DFT results

| compound | symmetry | case | lab value | method | result |
|---|---|---|---|---|---|
| 3C-silicon carbide | - | - | a = 4.36 Å (3C, 300 K), density 3.2 g/cm³ (β, powder) | DFT-PBE | lattice constant a 4.379 Å; density 3.171 g/cm³; mean distance to the nearest neighbour 1.896 Å; mean distance from C to its 4 nearest neighbours 1.896 Å |
| In3Ga2AlN6 | Cm | Si_Ga (site 1 of 2), site fraction 1/6 | - | DFT-r2SCAN | lattice constant a 12.25 Å; lattice constant b 3.320 Å; lattice constant c 8.022 Å; mean distance from the doped site to its 4 nearest neighbours 1.798 Å; change in volume per atom -0.611 % |
| Hg3Al2S6 | R3 | Sn_Al (site 1 of 2), site fraction 1/6 | - | DFT-r2SCAN | lattice constant a 7.045 Å; lattice constant c 19.17 Å; mean distance from the doped site to its 4 nearest neighbours 2.617 Å; change in volume per atom 1.677 % |
| ordered Ga0.5Al0.5As0.5Sb0.5 | Pmm2 | Ge_Sb, -3% biaxial strain in the (001) plane ({001} in the parent tetragonal cell), 1/8 doping | - | DFT-PBE | lattice constant a 4.103 Å; lattice constant b 4.110 Å; lattice constant c 6.109 Å; mean distance from the doped site to its 4 nearest neighbours 2.453 Å; change in volume per atom -0.557 % |
| GaBP2 | R3m | - | - | DFT-r2SCAN | lattice constant a 3.528 Å; lattice constant c 17.61 Å |
| gallium phosphide (GaP) | - | Si_Ga, site fraction 1/16 | - | DFT-PBE | lattice constant a 5.496 Å; mean distance from the doped site to its 4 nearest neighbours 2.300 Å; change in volume per atom -0.413 % |
| MgTiGeO5 | Amm2 | Au_Mg (site 2 of 2), site fraction 1/6 | - | DFT-PBEsol | lattice constant a 9.991 Å; lattice constant b 3.650 Å; lattice constant c 9.882 Å; mean distance from the doped site to its 6 nearest neighbours 2.297 Å; change in volume per atom 1.905 % |
| rocksalt rubidium fluoride | - | S_F, site fraction 1/16 | - | DFT-PBEsol | lattice constant a 5.689 Å; mean distance from the doped site to its 6 nearest neighbours 3.058 Å; change in volume per atom 4.352 % |